First-principles data

At the r²SCAN+rVV10 level, a rearranged form of bare β-Si3N4(0001), after replacing 2 N by 3 O at 1.3 places per nm² (1.50 nm² cell) (remark: a rebuilt layer, which a real surface needn't reach) shows a mean QTAIM (Bader) atomic charge of added O bonded to 2 Si of -1.67 e and an average O–Si distance for added O with 2 bonded Si neighbours of 1.630 Å.

According to rev-vdW-DF2//r²SCAN+rVV10, H-covered W(110) at a coverage of 14.2 H atoms/nm², starting from the clean surface (0.85 nm² supercell) (remark: r2SCAN+rVV10 missed its lab check on level shifts) has a work function of 4.61 eV and a change in surface work function compared with the surface before modification of -0.39 eV.

At the HSE06 (partly with r²SCAN force constants) + T-matrix and Boltzmann transport level, calcium substituting for silicon in beta-SiC (-1 charge state with 1 unpaired e⁻, excluding scattering by free carriers) (remark: the same calculation in r2SCAN missed its lab check on dopants that give free carriers; the defect's scattering is probably a little low; leaves out scattering by the defect's spin or reorientation; may not be converged in the phonon mesh; from a small supercell, whose images affect the defect strongly) shows a critical defect concentration for a 10% drop in κL at room temperature of 2.1e+18 cm⁻³ and a critical defect concentration for a 50% drop in κL at room temperature of 5.4e+19 cm⁻³.

At the LAK on r²SCAN geometries level, a Ga atom (bonded to 4 O; 3.33 Å from the defect) at an O vacancy (charge +2; the missing O was bonded to 1 In, 1 Ga and 1 Zn; nearest metals Zn at 2.0 Å, In at 2.3 Å, Ga at 2.9 Å, Zn at 3.2 Å and Ga at 3.3 Å) in a-InGaZnO₄ at a low density of 4.75 g/cm³ (remark: such values missed their lab check; a learned potential made the glass) shows a ⁷¹Ga quadrupolar coupling constant C_Q of 13.6 MHz.

According to ωB97M-V//ωB97X-D3(BJ), the gas-phase dissociative electron attachment e⁻ + RhCp(PH3) → Rh(PH3) + Cp⁻ (remark: not checked against measurements; a ground state's spin is unsure) has a thermodynamic threshold energy at 0 K of 1.00 eV.

According to r²SCAN+rVV10, the reaction O-Zr(NMe2)3* → O-Zr(NMe2)(NMeCH2)* + HNMe2 (hydrogen transfer between ligands; following O-H* + Zr(NMe2)4 → O-Zr(NMe2)3* + HNMe2; the grafted Zr is bonded to one O and one OH of the surface) on α-cristobalite SiO2(101) with 4.9 single silanols per nm² (1.63 nm² cell) (remark: not checked against measurements; other bonds change too) has a reaction energy ΔEr to the isolated products of 0.90 eV, a reaction energy to the adsorbed products, before desorption of 0.30 eV and a desorption energy of the gaseous product of 0.60 eV.

According to PBEsol on HSE06 geometries, a substitutional thallium atom in diamond cubic Si (charge 0, spin 1/2, about C3v symmetry, nucleus: Si with 4 Si at 2.35 to 2.36 Å, 5.82 Å from the atom with the most spin, mean of 3 alike) (remark: probably depends on the cell's size; the isotropic part lacks core polarization) has an isotropic ²⁹Si hyperfine parameter A_iso of -2.56 MHz and an A_dip(²⁹Si) (A∥ = A_iso + 2A_dip) of -1.49 MHz.

At the ωB97M-V//ωB97X-D3(BJ) level, gaseous IrI(CO)3 (name: tricarbonyliodoiridium) (remark: not checked against measurements; probably a little low, as the bonds to iodine come out too short) shows a vertical electron affinity of 1.40 eV and a first VDE of the corresponding monoanion of 2.28 eV.

At the rev-vdW-DF2 level, the elementary step SiH₄(ads) + I(ads) → SiH₃(ads) + HI(ads) on the Si-terminated (110) surface of Mo₃Si (remark: not checked against measurements) shows a ΔE_rxn (species adsorbed separately) of 1.11 eV.

According to optB88-vdW//rev-vdW-DF2, dissociation of adsorbed PH₂ into adsorbed PH and an adsorbed H atom on Si-terminated IrSi(011) (axes b < a < c) (remark: not checked against measurements) has a ΔE_rxn (species adsorbed separately) of -0.02 eV.

At the ωB97M-V//ωB97X-D3(BJ) level, the gas-phase dissociation Mg(NEt2)(OH)⁺ → Mg(NEt2) + OH⁺ (remark: not checked against measurements) shows a ΔE of dissociation at 0 K of 10.59 eV.

According to r2SCAN meta-GGA, an O atom (bonded to 2 In and 1 Ga; to 3 In and 1 Ga without the defect; 2.87 Å from the defect) at an O vacancy holding one H (charge -1; as H on metal; the missing O was bonded to 1 In and 2 Ga; nearest metals In at 1.5 Å, Ga at 1.7 Å, Ga at 2.7 Å, Ga at 3.5 Å and In at 3.7 Å) in amorphous indium gallium oxide with an atomic In:Ga ratio of 1:1 (remark: such values missed their lab check; a learned potential made the glass; metals trap two of the electrons, and in HSE06 such forms are almost never as stable as charge +1) has a C_Q(¹⁷O) of 4.21 MHz and an EFG asymmetry parameter η of 0.67.

According to rev-vdW-DF2//r²SCAN+rVV10, the reaction MoOCl4 → MoOCl4* (between the inhibitors) at a full inhibitor layer of butanal (bound by butanal → C4H7O* + ½ H2; 5.9 per nm²), less one molecule per cell, on clean molybdenum (110) surface (surface cell area 1.54 nm²) (remark: not checked against measurements; the adsorbed precursor is ionized, so this holds only at about one per cell; the top may be a constrained point on the way into the layer) has an activation barrier from the adsorbed state of 0.79 eV.

According to HSE06 on r²SCAN geometries, an O atom (bonded to 2 In and 2 Zn at 1.95 to 2.42 Å) in In-Ga-Zn oxide (amorphous, 5:1:6 metal atomic ratio) (defect-free, melt-quenched sample 3) (remark: such values missed their lab check; a learned potential made the glass) has a C_Q(¹⁷O) of 2.87 MHz.

At the HSE06 hybrid DFT level, a dangling bond on a Si atom with two Si-Ge bonds and one Si-Si bond near the interface of a HfO₂/SiO₂ gate stack on Si₀.₇₅Ge₀.₂₅(001) pseudomorphically strained to Si (depth 0.6 Å in Si₀.₇₅Ge₀.₂₅, interface 4 = lower (001) Si₀.₇₅Ge₀.₂₅ face meeting SiO₂) (remark: one site in one model) shows a net spin moment of the cell at charge -1 of 0.00 μB, a closest-neighbor bond length of the Si atom, to Ge, charge state -1 of 2.401 Å and an IAO charge on the silicon atom (q = -1) of -0.28 e.

According to ωB97M-V//ωB97X-D3(BJ), gaseous RhHF2 (name: difluorohydridorhodium) (remark: not checked against measurements) has a vertical IP of 10.95 eV, an IE_ad of 10.78 eV, a vertical electron affinity of 2.70 eV, an EA (adiabatic) of 3.00 eV and a first VDE of the corresponding monoanion of 3.26 eV.

At the r²SCAN+rVV10 level, isolated Mo atom on a suspended pristine GaSe monolayer (at the relaxed adatom position) shows a Mo Bader charge of 0.35 e, a Hirshfeld magnetic moment of Mo of 5.05 μB, a net spin moment of 6 μB and a shortest molybdenum–selenium distance of 2.93 Å.

According to r²SCAN with spin–orbit coupling + Boltzmann transport, Mg2Rh (space group I4/mmm) (remark: the same calculation in r2SCAN missed its lab check) has an a-axis phonon-limited resistivity at 673 K of 16.6 uOhm cm, an electrical resistivity due to phonon scattering at 673 K, current along c of 11.8 uOhm cm and a directionally averaged electron-phonon resistivity at 673 K of 14.6 uOhm cm.

At the r²SCAN+rVV10 level, H₂ adsorbed on a freestanding graphene sheet (0.77 intact molecules per nm²) shows a ΔE_ads (negative means binding) of -0.05 eV.

According to RPBE//rev-vdW-DF2, the surface reaction CCC(CH₂)CO_ads → CH₂CCC_ads + CO_ads over Ru(10-15) (remark: not checked against measurements) has a ΔE_rxn (species adsorbed separately) of -0.53 eV.

According to r²SCAN + Landauer transport, the interface between N-terminated rocksalt TaN(111) and fcc Ir(111) (stack order bottom → top, 3:4 coincidence-lattice match, strained by at most 0.5%, twist angle 30° between consecutive crystals' close-packed rows) (remark: this method missed its lab check on sharp joins of pure metals; an idealized interface) has a specific resistance of 1.99 fΩ m², an average reflection probability for electrons incident from the lower TaN of 76.7 %, an average probability that an electron coming from the upper Ir is reflected of 79.2 % and an areal Landauer conductance of 0.3919 ×10¹⁵ S/m².

According to r²SCAN+rVV10, a freestanding (111)-oriented Hf₀.₅Zr₀.₅O₂ thin film 3 cation layers thick, cut from the ferroelectric orthorhombic Pca2_1 phase (polar c axis, layer-by-layer Hf/Zr ordering, no adsorbates) (remark: not checked against measurements) has an average bond length d_avg of O coordinated to 2 metal atoms at the surface with positive polarization charge of 2.03 Å, a mean Bader charge qB of μ_2-O at the surface on the positive side of the polarization of -1.30 e, an average bond length d_avg of O coordinated to 3 metal atoms at the surface with positive polarization charge of 2.14 Å, a mean Bader charge qB of μ_3-O at the surface on the positive side of the polarization of -1.34 e, an average bond length d_avg of O coordinated to 4 metal atoms at the surface with positive polarization charge of 2.18 Å and a mean Bader charge qB of μ_4-O at the surface on the positive side of the polarization of -1.35 e.

At the DD-RSH-CAM level, a copper interstitial in t-ZrO₂ (remark: a lower state may be missing; this method missed its lab check on levels) shows a ZPL energy for hole capture by the +1 charge state of 3.71 eV, a relaxation energy for hole capture in charge state +1 of 1.47 eV, a ⟨ħω⟩ (h⁺ capture, initial q = +1) of 54 meV, a lower-bound estimate of the Huang–Rhys parameter S for hole trapping in charge state +1 of 27.1, a classical energy barrier for hole capture by multiphonon emission at charge +1 of 0.85 eV and an emission peak energy for radiative hole capture in charge state +1 of 2.24 eV.

According to r2SCAN meta-GGA, a Si dangling bond with three Si back-bonds near the SiO₂/Si₀.₇₅Ge₀.₂₅(001) interface, the Si₀.₇₅Ge₀.₂₅ strained to Si (0.8 Å into the Si0.75Ge0.25 from interface 2, total charge 0, reaction: Si-H + HF → Si-F + H2) (remark: one path at one site in one model; only H's modes are counted; not checked against measurements) has a forward-barrier shift from zero-point motion with hydrogen of -0.120 eV, a zero-point energy of the transition state minus that of the reactant state, with deuterium of -0.085 eV, a zero-point contribution to the barrier of the back reaction with hydrogen of -0.028 eV, a zero-point energy correction to the reverse barrier for deuterium of -0.020 eV, a ZPE correction to ΔE_rxn with ordinary hydrogen (protium) of -0.092 eV and a reaction-energy shift from zero-point motion for ²H of -0.065 eV.